Simulation summary

α-quartz SiO2 (space group P3221), Al on Si's site next to Ga on Si's site, charge -1, C1 symmetry by DFT (r2SCAN) => mean separation of the defect's aluminum atom from 3 neighbouring oxygen atoms 1.710 Å, net spin magnetic moment 1 μ_B